DFT results

zinc blende aluminum phosphide in F-43m
functional: DFT-PBEsol
polycrystalline Poisson's ratio ν (Hill average): 0.276
empirically estimated Vickers hardness: 6.911 GPa
longitudinal acoustic velocity (polycrystalline average): 7.933 km/s
polycrystalline shear wave velocity: 4.413 km/s
Debye temperature ΘD from the average sound velocity: 534.8 K
observed: microindentation hardness = 5.5 GPa, Debye temperature = 687 K (300 K)

GeSi5 in I-4m2
functional: SCAN
volume: 20.4 Å³/atom